[DFT-PBE] (010)-oriented TaNbCN surface [Cm], 7.5 Å slab: work function = 4.17 eV
[revPBE] AuAg [R-3m], (10-10) surface, 5.1 Å film: work function = 4.71 eV
[WC] (001)-oriented ZrNi4As2 surface [P42/mnm], 7.4 Å slab: work function = 4.42 eV
[DFT (LDA)] (110)-oriented CrTiCN surface [P4/mmm], 4.2 Å slab (remark: doubtful): work function = 3.87 eV
[PBE+D3(BJ)] Pt3Se4Te2 [P3m1], isolated sheet, N = 2 layers (remark: doubtful): work function = 4.82 eV
[DFT-PBE] (100)-oriented ZrFePdSi2 surface [I-4m2], 7.7 Å slab (remark: doubtful): work function = 4.32 eV
[DFT-PBE] Mo2C [Pbcn], (010) surface, 6.1 Å film: work function = 4.19 eV; vs expt.: Mo2C (phase not stated): work function 4.74 eV
[DFT-PBEsol] Cu3Al [Pmmn], (100) surface, 4.2 Å film: work function = 4.71 eV